DFT results

hydroxyl-covered MgO(111) bearing 13.1 bridge-bonded OH per nm², intact adsorbed SiCl4, adsorbate coverage of 1.09 per nm² by r2SCAN on r2SCAN+rVV10 geometries (remark: a bond of the surface opens) -> ΔE_vac relative to the adsorbate-free surface 3.05 eV
silanol-terminated SiO2 (α-cristobalite, (101) face) with 4.9 single ≡Si–OH sites per nm², adsorbed product of the step O-Si(nPr)(OMe)2* + H → O-Si(OMe)2* + C3H8 (earlier: Si(nPr)(OMe)3 binds at O-H and loses OMe as MeOH), adsorbate coverage of 0.61 per nm² by r2SCAN on r2SCAN+rVV10 geometries (remark: the product may have lower forms) -> ΔE_vac relative to the adsorbate-free surface -0.52 eV
a-InGaZnO4 with OH coverage of 6.9 nm⁻², intact adsorbed O3, adsorbate coverage of 0.86 per nm² by r2SCAN on r2SCAN+rVV10 geometries (remark: one small patch, and a learned potential made the glass; the surface is metastable, as it has a lower form; a bond of the surface opens) -> ΔE_vac relative to the adsorbate-free surface 0.54 eV
amorphous Al2O3 with 7.2 F per nm², intact adsorbed SiH(NMe2)3, coverage 0.90 per nm² by r2SCAN on r2SCAN+rVV10 geometries (remark: one small patch, and a learned potential made the glass; the surface is metastable, as it has a lower form) -> ΔE_vac relative to the adsorbate-free surface -1.56 eV
β-Si3N4(0001) (6.0 NH2/nm², 6.0 NH/nm²), adsorbed product of the step Hf-N-H* + SiH2I2 → Hf-N-SiH2I* + HI (earlier: HfCl4 binds at N-H and loses Cl as HCl, then NH3 replaces the grafted group's Cl with NH2, releasing HCl (three times)), adsorbate coverage of 0.67 per nm² by r2SCAN on r2SCAN+rVV10 geometries (remark: the product may have lower forms) -> ΔE_vac relative to the adsorbate-free surface 0.87 eV
fluorinated wurtzite ZnO(10-10), with 11.9 F per nm², reacted HfCl4 (split into Cl3Hf (on F, O and Zn) and Cl (on Zn)), adsorbate coverage of 0.75 per nm² by r2SCAN on r2SCAN+rVV10 geometries (remark: the surface is metastable, as it has a lower form; other products may be lower) -> ΔE_vac relative to the adsorbate-free surface -0.16 eV
fluorinated monoclinic HfO2(-111) surface (18.3 F/nm²), intact adsorbed MoO2Cl2, adsorbate coverage of 0.76 per nm² by r2SCAN on r2SCAN+rVV10 geometries (remark: the surface is metastable, as it has a lower form; a bond of the surface opens) -> ΔE_vac relative to the adsorbate-free surface -0.57 eV
pristine p(2×2)-reconstructed Si(100) with buckled dimers, reacted AlEt3 (split into C4H10Al (on Si) and C2H5 (on Si)), adsorbate coverage of 0.85 per nm² by r2SCAN on r2SCAN+rVV10 geometries (remark: other products may be lower) -> ΔE_vac relative to the adsorbate-free surface -0.31 eV
uncovered (100) face of Si0.5Ge0.5, reconstructed into asymmetric dimers with primitive (2×2) periodicity, reacted AlEt3 (split into C4H10Al (on Ge) and C2H5 (on Si)), adsorbate coverage of 0.82 per nm² by r2SCAN on r2SCAN+rVV10 geometries (remark: one random arrangement of the alloy; other products may be lower) -> ΔE_vac relative to the adsorbate-free surface -0.60 eV
pristine monoclinic ZrO2(-111), intact adsorbed Ru(EtCp)2, adsorbate coverage of 0.75 per nm² by r2SCAN on r2SCAN+rVV10 geometries -> ΔE_vac relative to the adsorbate-free surface -0.74 eV
Ge(100)-(2×1), with one SH and one H on each dimer, and every SH on the same side of the row, adsorbed product of the step S-H* + SiMe3(NMe2) → S-SiMe3* + HNMe2, coverage 0.78 per nm² by r2SCAN on r2SCAN+rVV10 geometries (remark: the product may have lower forms) -> ΔE_vac relative to the adsorbate-free surface -0.46 eV
AlN(10-10), with one NH2 on each top Al and one H on each top N, adsorbed product of the step N-H* + SiH2Cl2 → N-SiH2Cl* + HCl, coverage 1.08 per nm² by r2SCAN on r2SCAN+rVV10 geometries (remark: the product may have lower forms) -> ΔE_vac relative to the adsorbate-free surface 1.25 eV